We ran RPBE ΔSCF on r2SCAN+rVV10 geometries on a surface Ru atom (bonded to 9 Ru, and to N of the adsorbate; 1.2 Å below the adsorbate-free surface's top heavy atom) beside intact adsorbed (3-aminopropyl)triethoxysilane on (2×2)-O_hcp/Ru(0001) at θ_O = 0.25 (surface coverage 0.57 nm⁻²) (remark: its lab check passed, but had no case like this) and found that its core-level Ru 3d5/2 binding energy (from the Fermi level, calibrated to one measured line) is 279.71 eV and its core-level Ru 3d5/2 binding-energy shift (relative to the substrate's own line) is -0.29 eV.